Computed values

We ran ωB97M-V//r2SCAN+rVV10 on gaseous AlF(C2H5)2 (remark: only r2SCAN+rVV10 has a lab check's verdict) and found that its ΔE$_{dimerization}$ per dimer (negative if bound) is -1.96 eV.

We ran ωB97M-V//r2SCAN+rVV10 on gaseous InBr3 (remark: only r2SCAN+rVV10 has a lab check's verdict) and found that its ΔE$_{dimerization}$ per dimer (negative if bound) is -1.19 eV.

When gaseous GaF2Br is calculated with rev-vdW-DF2//r2SCAN+rVV10 (remark: only r2SCAN+rVV10 has a lab check's verdict), the ΔE$_{dimerization}$ per dimer (negative if bound) is -1.46 eV.